* Na2GaAlO4 in I-4: PET-MAD-S 1.6 (machine-learned potential) G_Hill 36.23 GPa, Young's modulus (Voigt–Reuss–Hill average) 94.32 GPa, C11 162.3 GPa, C12 46.38 GPa, C13 71.08 GPa, C33 72.62 GPa
* Mg5S4Se in I4/mmm, #139: r²SCAN incompressibility 77 GPa
* V4RhAu3 intermetallic in I4/mmm, #139: r²SCAN incompressibility 214 GPa
* H in P6_3/mmc, #194, at 4 GPa: r²SCAN calculated minimum direct band gap 7.823 eV [experimental value: H2 (solid, P63/mmc) at ambient pressure: optical gap = 11.1 eV (solid hydrogen, absorption edge, approximate)]
* BaLaO2Cl in P4mm, #99: HSE06 calculated minimum direct band gap 4.906 eV
* chalcopyrite ZnGeAs2: PBEsol+D3(BJ) calculated band gap Eg 0.3 eV [experimental value: band gap = 1.15 eV (chalcopyrite, at Γ)]
* copper scandium indium oxide Cu3Sc2InO6 in C2/m, #12: r²SCAN average electron effective mass 0.73 m_0
* In7N3Sb4 in R3, #146, at 4 GPa: HISS+SOC (remark: doubtful) calculated band gap Eg 0.4 eV
* Fe2Co3Pt intermetallic in P4mm, #99: SevenNet-0 (machine-learned potential) (remark: doubtful: it relaxed to a cell whose proportions differ from the given one's by over 8%) volume per atom 12 Å³ per atom
* cesium potassium lead oxide CsKPb2O3 in C2, #5: evGW0@PBEsol calculated band gap Eg 2.8 eV
* HgCdZn2Te4 in P-4m2: PET-OMat-S (machine-learned potential) ΔHf -0.4 eV per atom
* Sr2Ca2Zn2P2BiSb in Cm, #8: r²SCAN frequency of the lowest Γ-point optical mode (negative values denote imaginary frequencies) 40.85 cm⁻¹
* NaMgBN2 in I-4m2, #119: BLYP volume per atom 16 Å³ per atom
* Ba2Mg2P2O in P63/mmc: PBEsol (remark: without LO-TO splitting) highest optical phonon frequency at Γ 540 cm⁻¹
* AlB4P3As2 in R3m, #160, at 3 GPa: GFN1-xTB (tight binding) calculated minimum direct band gap 0.676 eV
* BeZn4S3Se2 in R3m: r2SCAN+D3(BJ)-ATM harmonic average of the effective mass of holes over crystal directions 0.431 m_0
* sodium beryllium arsenide NaBe4As3 in R-3m, #166: PBEsol incompressibility 61 GPa
* hexagonal PdTe, -2.4% biaxial strain in the (10-10) plane: r²SCAN calculated band gap Eg 0.0 eV [experimental value: unstrained PdTe (NiAs type, P63/mmc): band gap = 0 eV (a metal, no gap)]
* InGa2N2As in P3m1, #156: SevenNet-l3i5 (machine-learned potential) (remark: without LO-TO splitting) highest optical phonon frequency at Γ 515 cm⁻¹
* TiNb2Mn3 intermetallic in P4/mmm, #123: HSE06 (remark: doubtful: it includes the strain energy of another functional's geometry) ΔHf 0.5 eV per atom
* BaYAgS2Te in Cmcm: optB86b-vdW (remark: doubtful: it includes the strain energy of another functional's geometry) ΔHf -1.6 eV per atom
* marcasite-type RuN2, +1.5% uniaxial strain along [001]: r²SCAN (remark: doubtful: the average over energy may be far from the value at the Fermi level itself, and can even change the other way) near-Fermi-level density of states (DOS, window half-width ≈ 0.2 eV) 0.359 states/eV per atom
* orthorhombic Sb2Se3: r2SCAN+rVV10 ΔHf -0.3 eV per atom [experimental value: formation enthalpy = -128.7 kJ/mol, or -0.2668 eV/atom (298.15 K, weighted average of two determinations, calorimetry)]
* bismuth indium sulfide Bi2In2S in R-3m, #166: SevenNet-l3i5 (machine-learned potential) (remark: doubtful: it relaxed to a cell whose proportions differ from the given one's by over 8%; without LO-TO splitting) highest optical phonon frequency at Γ 152 cm⁻¹
* hafnium niobium tungsten oxide HfNb2WO10 in P4mm, #99: HSE06 frequency of the lowest Γ-point optical mode (negative values denote imaginary frequencies) 50.98 cm⁻¹
* rubidium cesium scandium selenide RbCsSc2Se4 in P-6m2, #187, on the lattice of RbCsSc2S4: GW (G₀W₀@PBEsol) calculated band gap Eg 2.4 eV
* LiGaSiSe4 in I-4: r²SCAN volume per atom 25 Å³ per atom
* cadmium yttrium selenide CdY4Se7 in Cm, #8: r²SCAN (remark: without LO-TO splitting) highest optical phonon frequency at Γ 219 cm⁻¹
* Ba4BiAsO8 in Cmmm: r²SCAN frequency of the lowest Γ-point optical mode (negative values denote imaginary frequencies) 15.21 cm⁻¹
* cadmium tin zinc telluride CdSnZn2Te4 in I-4, #82, -0.75% uniaxial strain along [001]: PBEsol volume per atom 33 Å³ per atom
* In2SbAs in I-42d: PBEsol (remark: without LO-TO splitting) highest optical phonon frequency at Γ 211 cm⁻¹
* AgMn2InTe4 in I-42m, -1.5% biaxial strain in the (001) plane: DD-RSH-CAM calculated minimum direct band gap 2.117 eV, highest spin magnetic moment among all atomic sites 4.717 μ_B